Calculated properties

1. orthorhombic GaTeI (Pnma): r2SCAN+rVV10 theoretical direct band gap 1.91 eV